Compound, Space group, Theory, Remark, Result
SrZnSb, C2/m, r2SCAN+rVV10, -, band gap pressure coefficient -5.1 meV/GPa; theoretical dE_g/d ln V 0.22 eV; theoretical direct-gap volume deformation potential aV -0.35 eV; bulk modulus −V(∂P/∂V) 42.1 GPa
TbCuGe, P63mc, r²SCAN, -, ρλ along the worst axis 94.7 ×10⁻¹⁶ Ω m²
LiInNb3Cl9, P-1, r²SCAN, -, Vzz at the Li nucleus -0.04 ×10²¹ V/m²; ηQ(Li) 0.80; abs(CQ) for Li 0.039 MHz; highest zero-field quadrupole resonance frequency of the Li nuclei 0.021 MHz; Vzz at the In nucleus -2.95 ×10²¹ V/m²; ηQ(In) 0.41
C3H2F3N3S, P21/c, r2SCAN+rVV10, -, C 2p electron count per atom (filled states) 1.9; occupied C 2p band center relative to the valence band maximum -6.76 eV; H 1s electron count per atom (filled states) 0.5; occupied H 1s band center relative to the valence band maximum -7.97 eV; N 2p electron count per atom (filled states) 3.6; occupied N 2p band center relative to the valence band maximum -4.83 eV
Ca3Mg2Zn9, Immm, r²SCAN, -, mean Bader charge on calcium atoms 1.35 e; mean Bader charge on magnesium atoms 1.45 e; mean Bader charge on zinc atoms -0.77 e
La2YC6, C2/m, r²SCAN, "metallic, and in good metals electrons carry most of the heat", B/G 2.49; longitudinal speed of sound 5.58 km s⁻¹; transverse speed of sound 2.85 km s⁻¹; average speed of sound 3.20 km s⁻¹; TD 378 K; minimum phonon thermal conductivity 0.99 W m-1 K-1
Na3NpV2Se6, C2/m, r²SCAN, -, mean Bader charge on sodium atoms 0.86 e; mean Bader charge on neptunium atoms 1.86 e; mean Bader charge on vanadium atoms 1.37 e; mean Bader charge on selenium atoms -1.19 e
Y7FeCl12, R-3, r2SCAN+rVV10, -, effective mass of conduction electrons within the a–b plane 8.6 m0; me* along c 17 m0
La4AgIn, P21/m, r²SCAN, -, bulk modulus B0 40 GPa
PtI2Cl2, Cmmm, r2SCAN+rVV10 shifted to the HSE06 gap, -, theoretical onset energy in excess of the band gap Eg 0.33 eV; optical absorption edge at 10 μm⁻¹ (direct transitions only) 2.13 eV; absorption coefficient at 589 nm from direct transitions 9.0 per μm; ideal solar cell efficiency for a 0.5 μm thick absorber with direct absorption only 22.1 %
La3Mg7Sn4, C2/m, r²SCAN, -, "real part of the dielectric constant at a wavelength of 633 nm 1.8; optical dielectric constant (imaginary part, 633 nm) 22"
CuNb2Te4, P3m1, r2SCAN+rVV10, -, dip position in the reflection spectrum 440 nm; dip reflectance 37 %